{"formula": "Eu₂TaN₃", "sg": "#36", "xc": "r2SCAN meta-GGA", "on-site magnetic moment m_Eu [μ_B]": 6.61, "on-site magnetic moment m_Ta [μ_B]": 0.03}